Calculations on As substituting for Se in BeSe (space group P63mc) (under -3% of biaxial strain in the (0001) plane, 1 in 18) with PBEsol yield a lattice parameter along the a axis of 3.511 angstrom, a cell parameter along the c axis of 6.059 angstrom, an average bond length at the dopant site (4 nearest neighbors) of 2.184 angstrom and a volume change per atom of 0.379 %.
Calculations on TiCd (100) (space group P4/nmm) (7.2 Å thick film) with PBEsol yield a D(E) averaged from about 0.2 eV below to about 0.2 eV above EF of 1.339 states/eV per atom.